Computed values

Formula; Symmetry; Case; Theory; Remark; E_f [eV per atom]; experiment
SnGeO4; Pmmm; -; DFT (r2SCAN); -; -1.75; -
KHfO₃; C2/m; -; r²SCAN+rVV10; doubtful: it includes the strain energy of another functional's geometry; -2.90; -
CrSnO4; I-4m2; -; DFT (PBEsol); -; -1.70; -
NbCo2Te3; P21/m; sheet, 1 layer; r²SCAN+rVV10; -; -0.22; -
AuBe5-type UPt₅; -; -; r²SCAN-L; doubtful: it includes the strain energy of another functional's geometry; -0.55; -
Zr₅RhZn₄; P4/mmm; -; DFT (PBEsol); -; -0.39; -
Ta₂Se₃; P2₁/m; -; hybrid DFT (HSE06); doubtful: it includes the strain energy of another functional's geometry; -0.87; -
YAlCO; P6₃mc; -; DFT (LDA); doubtful: it includes the strain energy of another functional's geometry; -1.85; -
Ti₂RhPtCuAgAl₂; I4̄; -; hybrid DFT (HSE06); -; -0.70; -
orthorhombic CuGeO₃; -; -; rev-vdW-DF2; -; -1.30; -
SnO2; Pnma; -; MACE-MPA-0 (machine-learned potential); -; -1.74; SnO2 (tetragonal, P42/mnm): formation enthalpy -577.6 kJ/mol, or -1.995 eV/atom (298.15 K)
RhPd₄Zn₅; P4/mmm; -; DFT (PBEsol); -; -0.55; -
Ca5Mg; P-6m2; -; hybrid DFT (HSE06); doubtful: it includes the strain energy of another functional's geometry; 0.04; -
LuMn₂C₂; Fddd; -; DFT (r2SCAN); -; -0.25; -
MgTi2Pt2; P4/mbm; -; DFT (PBEsol); -; -0.77; -
Ta₂Rh₃; Fdd2; -; vdW-DF-cx; doubtful: it includes the strain energy of another functional's geometry; -0.47; -
Be₆Hg₂Mg₃ZnTe₁₂; Cm; -; DFT (r2SCAN); -; -0.49; -
ordered Hg₀.₄Zn₀.₆Se₀.₄Te₀.₆; R3m; -; DFT (r2SCAN); -; -0.46; -
Ti2VC; P63/mmc; -; AM05; doubtful: it includes the strain energy of another functional's geometry; -0.35; -
Mg2Cd3SSe4; R3m; -; DFT (r2SCAN); -; -1.06; -
ordered BiI₂.₅Br₀.₅; P1; -; SCAN+rVV10; -; -0.73; -
RaGa2Br6; R3; sheet, 1 layer; rVV10; -; -1.39; -
YRu2CP; Cmcm; -; hybrid DFT (HSE06); doubtful: it includes the strain energy of another functional's geometry; -0.85; -
W₆Mo₃Cr₃C₂N₁₀; Cm; -; PET-OMat-S (machine-learned potential); -; -0.32; -
YRu₂Zn₂C; P4/mmm; -; MACE-MPA-0 (machine-learned potential); -; -0.29; -
TaTiCo₅Ru; Pmm2; -; SevenNet-0 (machine-learned potential); -; -0.25; -
Ti4Ir4Si3Ge; Pm; -; SevenNet-l3i5 (machine-learned potential); -; -0.95; -
KAgF₅; C2/m; -; hybrid DFT (HSE06); doubtful: it includes the strain energy of another functional's geometry; -1.42; -
MgHg₅SeTe₅; Cm; -; DFT (r2SCAN); -; -0.35; -
D019 Ti₃Sn; -; -; SevenNet-l3i5 (machine-learned potential); -; -0.35; -
CuV₂F₁₂; P1̄; 2D sheet, 1 layer; DFT (LDA); doubtful: it includes the strain energy of another functional's geometry; -2.74; -
Ta₆C₅N; Amm2; -; PET-MAD-S 1.6 (machine-learned potential); -; -0.49; -